[r2SCAN meta-GGA] CdS (space group R3m), at 6 GPa: calculated smallest direct gap = 1.792 eV [observed: CdS (wurtzite, P63mc) at ambient pressure: band gap 2.42 eV (at Γ)]
[DD-PBE0+SOC] Ga2B4N3As3 (space group Amm2): calculated smallest direct gap = 1.499 eV
[HSE06 hybrid DFT] In2W3O12 (space group Pbcn), +1.5% biaxial strain in the (001) plane: calculated smallest direct gap = 6.146 eV, E_strain = 1.962 meV atom⁻¹, average in-plane stress (tensile positive) = 1.128 GPa
[TASK] BaRhO6I (space group P312, trigonal): calculated smallest direct gap = 2.457 eV
[DD-PBE0] Sr5Bi2OTe (space group P4/mmm, tetragonal), at 3 GPa: calculated smallest direct gap = 1.091 eV
[evGW0@PBEsol] C14H4Se12 (space group P-1): calculated smallest direct gap = 2.293 eV
[HSE06+D3(BJ)] C10H10Cl4N2Pt (space group C2/m, monoclinic), at 3 GPa: calculated smallest direct gap = 2.173 eV
[HSE12s] CaTe (space group R-3m, rhombohedral): calculated smallest direct gap = 3.017 eV, harmonic mean of the directional hole effective masses = 0.649 mₑ
[HSE06+D3] ordered SbScSe1.5Te1.5 (space group R3m, rhombohedral): calculated smallest direct gap = 0.936 eV
[mBEEF] Ba2ZrO2Se2 (space group I4/mmm, tetragonal): calculated smallest direct gap = 2.240 eV
[HSE06 hybrid DFT] Na2ZrSeO6 (space group R-3, rhombohedral), +1% (0001) biaxial strain: calculated smallest direct gap = 3.750 eV, E_strain = 1.932 meV atom⁻¹, average in-plane stress (tensile positive) = 3.111 GPa
[AM05] ordered Y2Hf1.5Ti1.5O9 (space group Cm, monoclinic): calculated smallest direct gap = 2.576 eV
[HSE06 hybrid DFT] Y2Pt2O5 (space group P4_2/m, tetragonal): calculated smallest direct gap = 3.501 eV
[MGGAC] tetragonal CHN, at 2 GPa: calculated smallest direct gap = 7.417 eV
[r2SCAN meta-GGA] Ga2Si2O7 (space group C2/m), -2.4% uniaxial strain along [001]: calculated smallest direct gap = 4.455 eV
[HSE06 hybrid DFT] Ca3Y2MoO9 (space group P-3m1, trigonal): calculated smallest direct gap = 3.561 eV
[mBEEF] AgHg2GaTe4 (space group I-42m, tetragonal), -2.25% biaxial (001) strain at constant perpendicular cell length (remark: doubtful: the gap is so narrow that the bands may be crossed or inverted): calculated smallest direct gap = 0.054 eV
[GW (G0W0 from r2SCAN)] SnTeS4 (space group P-1), +1% biaxial strain in the (100) plane, other dimensions held: calculated smallest direct gap = 1.619 eV
[HSE06+D3] GeS2 (space group P4_2/nmc, tetragonal), uniaxial strain ∥ [001]: +3%: calculated smallest direct gap = 2.687 eV
[DFT (PBEsol)] cubic CsPbCl3 (space group Pm-3m, cubic), +1% (001) biaxial strain: calculated smallest direct gap = 1.870 eV
[DD-PBE0] GeSi3O8 (space group Cmmm), on the lattice of SnSi3O8: calculated smallest direct gap = 5.503 eV
[HSE06 hybrid DFT] Mg2CdS2Te (space group Cmc21), +4.5% biaxial strain in the (001) plane, other dimensions held: calculated smallest direct gap = 2.738 eV, E_strain = 35.30 meV atom⁻¹, average in-plane stress (tensile positive) = 4.384 GPa
[HSE06 hybrid DFT] KCoO2 (space group P63/mmc): calculated smallest direct gap = 4.203 eV, harmonic mean of the directional hole effective masses = 2.558 mₑ
[HSE06+D3] Zr2TiPtS8 (space group P2/m, monoclinic), uniaxial strain ∥ [010]: +2.4%: calculated smallest direct gap = 1.484 eV, E_strain = 5.176 meV atom⁻¹, longitudinal stress in uniaxial tension (+) or compression (−) = 3.343 GPa